## Sr$_2$In in Cmcm, No. 63
DFT (r2SCAN) results
nearest neighbours (Sr–In): 3.41 Å

## MnNiAs in Pnma, No. 62
DFT (r2SCAN) results
nearest neighbours (Ni–As): 2.36 Å
nearest neighbours (Mn–As): 2.60 Å